The reaction Si-N + HCl → Si-Cl + H-N of one molecule with one Si-N bond in Si4O5N2 glass (at one 1.73 Å bond picked as typical, with the attacked Si bonded to 2 O and 2 N, and the leaving N to 3 Si at angles of 107° and 129° to the bond) was studied in PBE0-D3(BJ) on r2SCAN+rVV10 geometries (remark: a learned potential made the glass; the attacked bond doesn't fully break), where its calculated E_LUMO − E_HOMO at Γ for the TS cell equals 5.87 eV and its calculated Γ-point band gap of the product supercell equals 6.18 eV.
The reaction B-O + CH3OH → B-OCH3 + H-O of one molecule with one B-O bond in BPSG dielectric containing three boron and two phosphorus atoms per 14 silicon atoms (represented by Si28B6P4O75) (at one 1.36 Å bond picked as typical, with the attacked B bonded to 3 O, and the leaving O to 1 B and 1 Si at an angle of 139° to the bond) was studied in PBE0-D3(BJ) on r2SCAN+rVV10 geometries (remark: the glass is a bond-switching model), where its calculated gamma-point energy gap of the simulation cell before exposure to the molecule equals 7.63 eV, its calculated supercell band gap at Γ with the unreacted molecule nearby equals 7.78 eV, its calculated E_LUMO − E_HOMO at Γ for the TS cell equals 7.32 eV and its calculated Γ-point band gap of the product supercell equals 7.68 eV.
Within PBE0-D3(BJ) on r2SCAN+rVV10 geometries, the reaction Si-C + HCl → Si-Cl + H-C of one molecule with one Si-C bond in amorphous Si42C10O64 cell representing H-free SiOC with 9 at.% C (at one 1.89 Å bond picked as typical, with the attacked Si bonded to 2 O and 2 C, and the leaving C to 4 Si at angles of 82°, 112° and 120° to the bond) (remark: the glass is a bond-switching model) is found to have a calculated gamma-point energy gap of the simulation cell before exposure to the molecule of 6.84 eV, a calculated supercell band gap at Γ with the unreacted molecule nearby of 6.84 eV, a calculated E_LUMO − E_HOMO at Γ for the TS cell of 5.93 eV and a calculated Γ-point band gap of the product supercell of 6.47 eV.
Within r2SCAN+rVV10, the reaction S-S + NH3 → S-NH2 + H-S of one molecule with one S-S bond in GeS2 glass (at one 2.06 Å bond picked as typical, with the attacked S bonded to 1 S and 1 Ge, and the leaving S to 1 S and 1 Ge at an angle of 94° to the bond) (remark: a learned potential made the glass) is found to have a calculated gamma-point energy gap of the simulation cell before exposure to the molecule of 1.48 eV, a calculated supercell band gap at Γ with the unreacted molecule nearby of 1.57 eV and a calculated Γ-point band gap of the product supercell of 1.61 eV.
The reaction Zr-O + CH3OH → Zr-OCH3 + H-O of one molecule with one Zr-O bond in ZrO2 glass (at one 2.18 Å bond picked for a low product, with the attacked Zr bonded to 6 O, and the leaving O to 4 Zr at angles of 100°, 103° and 106° to the bond) was studied in PBE0-D3(BJ) on r2SCAN+rVV10 geometries (remark: a learned potential made the glass; the attacked bond doesn't fully break), where its calculated E_LUMO − E_HOMO at Γ for the TS cell equals 5.95 eV and its calculated Γ-point band gap of the product supercell equals 5.75 eV.
Within PBE0-D3(BJ) on r2SCAN+rVV10 geometries, the reaction Se-Se + CH3OH → Se-OCH3 + H-Se of one molecule with one Se-Se bond in GeSe2 glass (at one 2.35 Å bond picked as typical, with the attacked Se bonded to 1 Se and 1 Ge, and the leaving Se to 1 Se and 1 Ge at an angle of 100° to the bond) (remark: a learned potential made the glass) is found to have a calculated gamma-point energy gap of the simulation cell before exposure to the molecule of 2.59 eV, a calculated supercell band gap at Γ with the unreacted molecule nearby of 2.58 eV and a calculated Γ-point band gap of the product supercell of 2.55 eV.
The reaction Si-O + H2S → Si-SH + H-O of one molecule with one Si-O bond in amorphous Si2N2O (at one 1.63 Å bond picked for a low transition state and for a low product, with the attacked Si bonded to 3 O and 1 N, and the leaving O to 2 Si at an angle of 120° to the bond) was studied in PBE0-D3(BJ) on r2SCAN+rVV10 geometries (remark: a learned potential made the glass), where its calculated gamma-point energy gap of the simulation cell before exposure to the molecule equals 5.91 eV and its calculated supercell band gap at Γ with the unreacted molecule nearby equals 5.95 eV.
Within PBE0-D3(BJ) on r2SCAN+rVV10 geometries, the reaction Ge-Se + H2O → Ge-OH + H-Se of one molecule with one Ge-Se bond in GeSe glass (at one 2.4 Å bond picked for a low product, with the attacked Ge bonded to 4 Se, and the leaving Se to 2 Ge at an angle of 94° to the bond) (remark: a learned potential made the glass) is found to have a calculated gamma-point energy gap of the simulation cell before exposure to the molecule of 1.97 eV, a calculated supercell band gap at Γ with the unreacted molecule nearby of 1.94 eV and a calculated Γ-point band gap of the product supercell of 1.96 eV.
Within PBE0-D3(BJ) on r2SCAN+rVV10 geometries, the reaction Si-O + H2 → Si-H + H-O of one molecule with one Si-O bond in ZrSiO4 glass (at one 1.64 Å bond picked as typical, with the attacked Si bonded to 4 O, and the leaving O to 2 Si at an angle of 120° to the bond) (remark: a learned potential made the glass; the highest of 2 saddles) is found to have a calculated E_LUMO − E_HOMO at Γ for the TS cell of 5.23 eV.
Within PBE0-D3(BJ) on r2SCAN+rVV10 geometries, the reaction Si-N + H2S → Si-SH + H-N of one molecule with one Si-N bond in amorphous SiOCN with 11 at.% H (Si40O40N18C10H14 model) (at one 1.74 Å bond picked for a low transition state, with the attacked Si bonded to 1 O, 1 N and 2 C, and the leaving N to 1 H and 2 Si at angles of 113° and 121° to the bond) (remark: the glass is a bond-switching model; the attacked bond doesn't fully break) is found to have a calculated E_LUMO − E_HOMO at Γ for the TS cell of 5.16 eV and a calculated Γ-point band gap of the product supercell of 5.62 eV.
The reaction W-O + NH3 → W-NH2 + H-O of one molecule with one W-O bond in amorphous WO3 (at one 1.93 Å bond picked as typical, with the attacked W bonded to 6 O, and the leaving O to 2 W at an angle of 109° to the bond) was studied in PBE0-D3(BJ) on r2SCAN+rVV10 geometries (remark: a learned potential made the glass; its cells are open ones, with large voids; the attacked bond doesn't fully break), where its calculated E_LUMO − E_HOMO at Γ for the TS cell equals 3.99 eV and its calculated Γ-point band gap of the product supercell equals 3.94 eV.
Within r2SCAN+rVV10, the reaction Hf-O + HCl → Hf-Cl + H-O of one molecule with one Hf-O bond in amorphous Hf2Si2O5N2 (at one 1.97 Å bond picked as typical, with the attacked Hf bonded to 4 O and 2 N, and the leaving O to 2 Hf at an angle of 132° to the bond) (remark: a learned potential made the glass; the molecule falls apart with no barrier; the attacked bond doesn't fully break) is found to have a calculated Γ-point band gap of the product supercell of 3.26 eV.
The reaction As-As + HCl → As-Cl + H-As of one molecule with one As-As bond in As2Se3 glass (at one 2.48 Å bond picked as typical, with the attacked As bonded to 2 Se and 1 As, and the leaving As to 2 Se and 1 As at angles of 97° and 102° to the bond) was studied in PBE0-D3(BJ) on r2SCAN+rVV10 geometries (remark: a learned potential made the glass), where its calculated gamma-point energy gap of the simulation cell before exposure to the molecule equals 2.72 eV and its calculated supercell band gap at Γ with the unreacted molecule nearby equals 2.71 eV.
The reaction Ga-O + NH3 → Ga-NH2 + H-O of one molecule with one Ga-O bond in Ga2O3 glass (at one 2.01 Å bond picked as typical, with the attacked Ga bonded to 6 O, and the leaving O to 3 Ga at angles of 112° and 136° to the bond) was studied in PBE0-D3(BJ) on r2SCAN+rVV10 geometries (remark: a learned potential made the glass; a higher saddle may lie on the way), where its calculated E_LUMO − E_HOMO at Γ for the TS cell equals 4.29 eV.
The reaction Ti-O + HF → Ti-F + H-O of one molecule with one Ti-O bond in amorphous SrTiO3 (at one 1.8 Å bond picked as typical, with the attacked Ti bonded to 4 O, and the leaving O to 1 Ti and 4 Sr at angles of 83°, 86°, 106° and 120° to the bond) was studied in r2SCAN+rVV10 (remark: a learned potential made the glass; the molecule falls apart with no barrier; the attacked bond doesn't fully break), where its calculated Γ-point band gap of the product supercell equals 3.18 eV.
Within PBE0-D3(BJ) on r2SCAN+rVV10 geometries, the reaction Si-C + HBr → Si-Br + H-C of one molecule with one Si-C bond in OSG network (SiCOH) of composition Si32C16O48H32 whose bridging units are 25% CH2 (at one 1.85 Å bond picked as typical, with the attacked Si bonded to 2 O and 2 C, and the leaving C to 2 H and 2 Si at angles of 110°, 110° and 111° to the bond) (remark: the glass is a bond-switching model) is found to have a calculated gamma-point energy gap of the simulation cell before exposure to the molecule of 7.17 eV, a calculated supercell band gap at Γ with the unreacted molecule nearby of 7.24 eV, a calculated E_LUMO − E_HOMO at Γ for the TS cell of 5.07 eV and a calculated Γ-point band gap of the product supercell of 7.20 eV.
The reaction B-N + HBr → B-Br + H-N of one molecule with one B-N bond in sp²-bonded amorphous BN (at one 1.45 Å bond picked for a low transition state, with the attacked B bonded to 3 N, and the leaving N to 3 B at angles of 112° and 115° to the bond) was studied in PBE0-D3(BJ) on r2SCAN+rVV10 geometries (remark: the glass is a bond-switching model), where its calculated gamma-point energy gap of the simulation cell before exposure to the molecule equals 4.03 eV.
The reaction Sc-O + HF → Sc-F + H-O of one molecule with one Sc-O bond in Sc2O3 glass (at one 2.18 Å bond picked for a low transition state, with the attacked Sc bonded to 7 O, and the leaving O to 4 Sc at angles of 98°, 104° and 143° to the bond) was studied in PBE0-D3(BJ) on r2SCAN+rVV10 geometries (remark: a learned potential made the glass; the molecule falls apart with no barrier; the attacked bond doesn't fully break), where its calculated Γ-point band gap of the product supercell equals 5.95 eV.
The reaction Si-O + H2S → Si-SH + H-O of one molecule with one Si-O bond in HfSiO4 glass (at one 1.62 Å bond picked as typical, with the attacked Si bonded to 4 O, and the leaving O to 2 Si at an angle of 138° to the bond) was studied in PBE0-D3(BJ) on r2SCAN+rVV10 geometries (remark: a learned potential made the glass), where its calculated gamma-point energy gap of the simulation cell before exposure to the molecule equals 6.57 eV, its calculated supercell band gap at Γ with the unreacted molecule nearby equals 4.56 eV, its calculated E_LUMO − E_HOMO at Γ for the TS cell equals 5.17 eV and its calculated Γ-point band gap of the product supercell equals 5.62 eV.
Within r2SCAN+rVV10, the reaction Si-O + HCl → Si-Cl + H-O of one molecule with one Si-O bond in Al2SiO5 glass (at one 1.63 Å bond picked as typical, with the attacked Si bonded to 4 O, and the leaving O to 2 Si at an angle of 137° to the bond) (remark: a learned potential made the glass) is found to have a calculated gamma-point energy gap of the simulation cell before exposure to the molecule of 4.63 eV, a calculated supercell band gap at Γ with the unreacted molecule nearby of 4.59 eV, a calculated E_LUMO − E_HOMO at Γ for the TS cell of 4.60 eV and a calculated Γ-point band gap of the product supercell of 4.65 eV.
Within PBE0-D3(BJ) on r2SCAN+rVV10 geometries, the reaction Ca-O + HF → Ca-F + H-O of one molecule with one Ca-O bond in CaMgSi2O6 glass (at one 2.29 Å bond picked for a low transition state, with the attacked Ca bonded to 7 O, and the leaving O to 1 Si, 1 Mg and 1 Ca at angles of 93° and 143° to the bond) (remark: a learned potential made the glass; the molecule falls apart with no barrier) is found to have a calculated Γ-point band gap of the product supercell of 6.61 eV.
Within PBE0-D3(BJ) on r2SCAN+rVV10 geometries, the reaction Si-CH3 + H2S → Si-SH + CH4 of one molecule with one Si-CH3 bond in hydrogenated a-SiC containing 42 atom % H (Si40C44H60 supercell) (at one 1.89 Å bond picked for a low product, with the attacked Si bonded to 4 C, and the leaving C to 3 H and 1 Si at angles of 104°, 109° and 122° to the bond) (remark: the glass is a bond-switching model; the highest of 2 saddles) is found to have a calculated E_LUMO − E_HOMO at Γ for the TS cell of 3.91 eV.
The reaction Y-O + H2 → Y-H + H-O of one molecule with one Y-O bond in amorphous Y2O3 (at one 2.29 Å bond picked as typical, with the attacked Y bonded to 6 O, and the leaving O to 4 Y at angles of 99°, 114° and 120° to the bond) was studied in PBE0-D3(BJ) on r2SCAN+rVV10 geometries (remark: a learned potential made the glass), where its calculated gamma-point energy gap of the simulation cell before exposure to the molecule equals 5.98 eV.
Within PBE0-D3(BJ) on r2SCAN+rVV10 geometries, the reaction Si-O + NH3 → Si-NH2 + H-O of one molecule with one Si-O bond in amorphous SiOₓ with x = 1.5 (modelled as Si44O66) (at one 1.63 Å bond picked for a low product, with the attacked Si bonded to 4 O, and the leaving O to 2 Si at an angle of 153° to the bond) (remark: the glass is a bond-switching model) is found to have a calculated gamma-point energy gap of the simulation cell before exposure to the molecule of 4.65 eV, a calculated supercell band gap at Γ with the unreacted molecule nearby of 4.72 eV, a calculated E_LUMO − E_HOMO at Γ for the TS cell of 4.22 eV and a calculated Γ-point band gap of the product supercell of 4.69 eV.